Computed values

Tb-doped monoclinic HfO₂ (P21/c) with Tb on 18.8% of cation sites and charge-compensating vacancies on 4.69% of O sites (fully relaxed, single Hf₂₆Tb₆O₆₁ SQS) was studied in r2SCAN+rVV10, where its effective coordination number of Tb equals 6.6, its mean bond length of Tb equals 2.297 Å, its effective coordination number of Hf equals 6.4, its mean bond length of Hf equals 2.117 Å, its effective coordination number of O equals 3.3 and its mean bond length of O equals 2.139 Å.